Simulation summary

We ran PET-OMat-S (machine-learned potential) on tetragonal Mn2CoZn in No. 99 (-0.75% biaxial strain in the (100) plane) and found that its E_strain is -0.440 meV atom⁻¹ and its ⟨σ∥⟩ (tension positive) is -1.063 GPa.